{"compound": "step with initial state CH* and final state C* + H* on Rh (100)", "method": "harmonic transition-state theory on RPBE//rev-vdW-DF2", "200 °C forward rate constant, log10(k/s⁻¹)": 6.7, "300 °C forward rate constant, log10(k/s⁻¹)": 7.9, "400 °C forward rate constant, log10(k/s⁻¹)": 8.7, "300 °C reverse rate constant per site at unit coverages, log10(k/s⁻¹)": 5.9}
{"compound": "surface reaction MoOF4_ads → MoOF3_ads + F_ads on Mo(110) with 10.7 × 10¹⁴ cm⁻² of preadsorbed CO", "system": "cell cross-section 1.12 nm^2", "method": "harmonic transition-state theory on r2SCAN+rVV10//rev-vdW-DF2", "remark": "the same calculation in rev-vdW-DF2 missed its lab check on clean surfaces' barriers; a ligand has nearly left the adsorbed molecule; may be too fast, as any rise to the separated fragments isn't counted", "200 °C forward rate constant, log10(k/s⁻¹)": 9.1, "300 °C forward rate constant, log10(k/s⁻¹)": 9.7, "400 °C forward rate constant, log10(k/s⁻¹)": 10.2}